First-principles data

HSE predicts that interstitial O near the interface of amorphous HfO2 on amorphous In3GaZn2O8 (0.3 Å into the amorphous In3GaZn2O8 from interface 2, bonded to 1 Hf + 1 In + 1 O at charge 0, bonded to 2 Hf + 1 In at charge -2) (remark: one site in one model; a metastable level; the glass itself may hold the carrier; not converged with the cell's size; its depth differs with its charge; this method missed its lab check) has a (-1/-2) charge transition level above the VBM of amorphous In3GaZn2O8 of 1.48 eV, an E_c − E(-1/-2), amorphous In3GaZn2O8 of 0.78 eV, a (-1/-2) charge transition level above the VBM of amorphous HfO2 of 1.46 eV and an E_c − E(-1/-2), amorphous HfO2 of 4.10 eV.
TASK gives Al on In's site near the interface of amorphous Al2O3 on amorphous In3GaZn2O8 (0.1 Å into the amorphous Al2O3 from interface 1, at a site bonded to 5 O) (remark: one site in one model; one charge is only metastable; the glass itself may hold the carrier; the same calculation in HSE06 missed its lab check) a (+1/0) charge transition level above the VBM of amorphous In3GaZn2O8 of -0.26 eV.